Hf4C2SbAs in P-6m2, (11-20) surface, 6.7 Å film by r²SCAN+D3(BJ)-ATM -> theoretical electronic band gap 0.00 eV